DFT results

Q: What does GGA-PBEsol give for CrFe₂B₃ (chromium iron boride) (Amm2)?
A: The V/N is 8 A^3/atom.

Q: What does GGA-PBEsol give for SrFe₂ZrO₆ (strontium iron zirconium oxide) (Imm2) ((001) plane strained biaxially by +0.5%)?
A: The magnetization M is 0.6 μB per atom.

Q: What does rev-vdW-DF2 give for TaSi₅C₃Ge₃ (P3m1)?
A: The density of states N(E) averaged over approximately EF ± 0.4 eV is 0.315 states/eV per atom.

As measured, unstrained LaAlO3 (perovskite, R-3c) has a band gap of 5.6 eV.
Q: What does HSE06@PBE give for cubic perovskite lanthanum aluminate (uniaxial ε_[001] = +3%, ε⊥ = 0)?
A: The computed band gap is 4.7 eV.

Task: estimate the MACE-MPA-0 (machine-learned potential) result for In₂ScAlO₆ (indium scandium aluminum oxide) (P6̄m2).
Answer: ΔEf -2.5 eV/atom

Q: What does r²SCAN give for InAlN₂ (indium aluminum nitride) (P3m1) (at the lattice parameters of GaAlN₂)?
A: The CBM effective mass is 0.24 m_e.

Q: What does PET-OMAD-S (machine-learned potential) give for TaZrN (tantalum zirconium nitride) (P4/nmm)?
A: The ΔEf is -0.9 eV/atom.

Task: estimate the PBE+D3(BJ) result for ScB₆N₇ (Fmm2).
Answer: V/N 9 A^3/atom

Q: What does PBE+D3(BJ) give for bismuth tellurochloride (P6₃mc) ((0001) plane strained biaxially by +1%)?
A: The strain along the (0001) plane normal is -1.173 %.

Q: What does GGA-PBEsol give for CsAgO (cesium silver oxide) (I4/mmm)?
A: The computed lowest direct band-gap energy E_dir is 1.385 eV.

Task: estimate the GGA-PBE result for scandium tantalate (Cmmm).
Answer: computed lowest direct band-gap energy E_dir 2.682 eV

Q: What does HSE06 give for InScAl₂N₄ (indium scandium aluminum nitride) (P3m1)?
A: The computed lowest direct band-gap energy E_dir is 2.649 eV.